{"compound": "tetragonal MgInAl", "space_group": "P4/nmm, tetragonal", "system": "(100) surface, 10.8 Å thick layer", "method": "HSE12s", "density of states N(E) averaged over approximately EF ± 0.2 eV [states/eV per atom]": 0.465}
{"compound": "tetragonal TaVGe", "space_group": "P4/nmm, tetragonal", "system": "(100) surface, 7.1 Å thick layer", "method": "r2SCAN", "density of states N(E) averaged over approximately EF ± 0.2 eV [states/eV per atom]": 0.778}
{"compound": "tetragonal ordered Mg0.8Zn0.2Ag", "space_group": "P4/mmm, tetragonal", "method": "r2SCAN+SOC", "density of states N(E) averaged over approximately EF ± 0.2 eV [states/eV per atom]": 0.248}
{"compound": "orthorhombic Y2Ge5", "space_group": "Pmmn, orthorhombic", "system": "(100) surface, 3.9 Å thick layer", "method": "r2SCAN", "density of states N(E) averaged over approximately EF ± 0.2 eV [states/eV per atom]": 0.270}